Computed values

Hf$_{0.5}$Zr$_{0.5}$O$_{2}$ with the monoclinic P21/c structure and 6.25% cationic substitution by Si, in-plane lattice fixed to the polar phase's (001) plane at -2% biaxial strain, most stable orientation of this phase, one Hf$_{15}$Zr$_{15}$Si$_{2}$O$_{64}$ special quasirandom structure
functional: r2SCAN
remark: not checked against measurements; the monoclinic phase is strongly distorted
pseudocubic short-axis length: 4.934 angstrom
middle pseudocubic lattice parameter: 5.213 angstrom
longest pseudocubic lattice parameter: 5.426 angstrom

electron-induced dipolar dissociation of gaseous CoCl$_{2}$Br into Cl⁻ and CoClBr⁺
functional: PBE0-D3(BJ)//ωB97X-D3(BJ)
remark: not checked against measurements
0 K thermochemical threshold energy: 8.62 eV

a-HfO$_{2}$ slab with 6.7 surface OH per nm², ethanethiol adsorbed, cell footprint 1.19 nm²
functional: HSE06-D3(BJ)//r2SCAN+rVV10
remark: not checked against measurements; one patch of a glass that a learned potential made
adsorption energy for molecular (undissociated) adsorption, negative if favorable: -1.06 eV

gas-phase dissociative electron attachment e⁻ + GaH3(SMe2) → GaH3⁻ + Me2S
functional: B2GP-PLYP-D3(BJ)//ωB97X-D3(BJ)
remark: not checked against measurements
0 K thermochemical threshold energy: 0.55 eV

a 3-atom Ir cluster on W(110), lowest form found, unreacted with the surface
functional: RPBE
remark: the same calculation in r2SCAN+rVV10 missed its lab check
energy gain per atom on clustering of isolated adatoms (positive if clustering is favourable): 0.06 eV
energy required to detach a single atom from the cluster onto the bare surface as an isolated adatom: 0.23 eV
ΔE per atom relative to bulk metal: -0.52 eV
per-atom atomization energy of the supported cluster, to free atoms and the bare surface: 7.05 eV

decomposition of B2* to 2 B* on Si-terminated NiSi$_{2}$(111)
functional: harmonic transition-state theory on rev-vdW-DF2
remark: this method missed its lab check on barriers
log10(k$_{f}$/s⁻¹) at 200 °C: -3.8
log10(k$_{f}$/s⁻¹) at 300 °C: -0.9
log10(k$_{f}$/s⁻¹) at 400 °C: 1.2
common logarithm of the rate constant of the back reaction in s⁻¹ per site, at 300 °C and unit coverages: 9.0

pair of neutral Mg and Cs atoms in vacuum, lowest state found, E(AB) − E(A) − E(B)
functional: scalar-relativistic r2SCAN
remark: not checked against measurements
interaction energy at a separation of 0.5 Å: 1241.4 eV
interaction energy at a separation of 0.6 Å: 741.2 eV
interaction energy at a separation of 0.7 Å: 457.7 eV
interaction energy at a separation of 0.8 Å: 285.6 eV
interaction energy at a separation of 0.9 Å: 184.7 eV
interaction energy at a separation of 1 Å: 125.1 eV

gas-phase dissociative ionization e⁻ + HfCl4(NHMe2) → HfCl3(NHMe2)⁺ + Cl + 2 e⁻
functional: ωB97M-V//ωB97X-D3(BJ)
remark: not checked against measurements
0 K thermochemical threshold energy: 10.69 eV

aqueous cleavage of the Si-O bond of Si(CH3)3-OSiH3 (a cluster model of a low-k organosilicate) by acetic acid, 3 additional explicit water molecules, 1 M etchant, associative mechanism
functional: LC-ωPBE-D3(BJ)/SMD//B3LYP-D4
remark: this method missed its lab check
activation free energy at 25 °C (largest rise from the reactants or any earlier minimum): 118.6 kJ/mol
log₁₀(k$_{TST}$/s⁻¹) per bond (25 °C, [etchant] = 1 M): -8.0

diamond cubic Si [Fd-3m], Sb on Si's site next to interstitial Cl, charge 0, atom: Si with 1 Cl at 2.08 Å and 3 Si at 2.32 to 2.34 Å, 2.1 Å from the defect
functional: HSE06 ΔSCF on r2SCAN geometries
remark: such values missed their lab check; one k-point can split like atoms by about 0.3 eV; the frozen core may make Si's shifts 10 to 20% too large
Si 2p XPS chemical shift relative to the defect-free host: 0.43 eV

OH on Cl-precovered Rh(111) (7.0 Cl/nm²), 1.01 nm² of surface per periodic cell
functional: rev-vdW-DF2
remark: this method missed its lab check on clean surfaces
ΔE$_{f}$ [H$_{2}$O(g)/H$_{2}$(g) reference]: 0.61 eV
E$_{ads}$ − E$_{ads}$(clean surface), positive if weaker: 0.62 eV

pair of neutral Tc and I atoms in vacuum, putative electronic ground state
functional: scalar-relativistic r2SCAN
energy of the next electron configuration found above the lowest at 2 Å separation: 0.38 eV
energy of the next electron configuration found above the lowest at 2.2 Å separation: 0.29 eV
energy of the next electron configuration found above the lowest at 2.4 Å separation: 0.01 eV

melt-quenched amorphous InGaZnO$_{4}$ (quench rate 270 K/ps), O atom (neighbours Ga at 2.01 Å (which has 5 O), In at 2.11 Å (5 O), In at 2.17 Å (6 O); 2.05 Å from the defect) at an O vacancy (charge +2; the missing O was bonded to 3 In and 1 Ga; nearest metals In at 2.0 Å, In at 2.2 Å, Ga at 2.8 Å, In at 2.8 Å and In at 3.5 Å)
functional: HSE06 on r2SCAN geometries
remark: such values missed their lab check; a learned potential made the glass; the structure isn't a minimum in HSE06; includes a lasting rearrangement of the glass
¹⁷O C_Q: 7.35 MHz
η (EFG): 0.08

hydroxylated hexagonal La$_{2}$O$_{3}$(0001) (10.0 OH/nm²), inhibitor layer of (dimethylamino)trimethylsilane (bound by SiMe3(NMe2) + H* → SiC3H9* + C2H7N), cell footprint 1.20 nm²
functional: rev-vdW-DF2//r2SCAN+rVV10
remark: r2SCAN+rVV10 missed its lab check on layers' densities and losses; the slab has a lower form; this layer may not form
reaction energy per added molecule from 0 to 0.8 per nm²: -1.00 eV
reaction energy per added molecule from 0.8 to 1.7 per nm²: -1.01 eV
reaction energy per added molecule from 1.7 to 2.5 per nm²: -1.07 eV
reaction energy per added molecule from 2.5 to 3.3 per nm²: 0.18 eV

amorphous Si3N4 with 4.3 NH2 and 4.3 NH per nm², etch step (*N)3SiF + H2O(g) → (*N)2SiF(OH) + *NH (H2O breaking the Si-N back bond), at the Si that starts bonded to F at 1.61, N at 1.74, N at 1.74 and N at 1.75 Å, whose 1.74 Å bond breaks, 1.16 nm² cell
functional: r2SCAN+rVV10
remark: one patch of a glass that a learned potential made; one site of one small amorphous model; the surface is metastable, as it has a lower form
Hirshfeld atomic charge q(Si) of the reacting atom at the TS: 0.50 e
Hirshfeld atomic charge q(O) of the reacting atom at the TS: -0.16 e
Hirshfeld atomic charge q(H) of the reacting atom at the TS: 0.10 e

an isolated pair of neutral K and V atoms, lowest electronic state found, relative to the separate atoms
functional: scalar-relativistic LDA
remark: not checked against measurements
interaction energy at a separation of 1.8 Å: 1.878 eV
interaction energy at a separation of 2 Å: 0.561 eV
interaction energy at a separation of 2.2 Å: -0.024 eV
interaction energy at a separation of 2.4 Å: -0.547 eV
interaction energy at a separation of 2.6 Å: -0.859 eV